Calculations on CHCO adsorbed on Ru(0001) precovered with 11.8 O per nm² (1.02 nm² cell) with rev-vdW-DF2 (remark: an adsorbed state may be short-lived) yield a q_ads (Bader) of -0.06 e, a work function change upon adsorption, ΔΦ of -0.52 eV and a top harmonic vibrational frequency of the adsorbed species of 2958 1/cm.

With rev-vdW-DF2, we obtain for B-precovered Mo(110) (23.2 B per nm²) with adsorbed BH (supercell area of 1.12 nm²) a q_ads (Bader) of 0.36 e, a work function change upon adsorption, ΔΦ of -0.20 eV and a top harmonic vibrational frequency of the adsorbed species of 2551 1/cm.

Calculations on Si(nPr)Cl3 adsorbed on amorphous SiO2 with 2.1 OSiMe3 and 2.1 OH per nm² (undissociated, 0.69 molecules/nm²) with r2SCAN+rVV10 (remark: distant slab atoms move, so it may depend on the cell's size; one small patch, and a learned potential made the glass; the surface is metastable, as it has a lower form) yield an adsorbate net charge from Bader analysis of 0.02 e and a vacuum level shift ΔE_vac due to adsorption of 0.06 eV.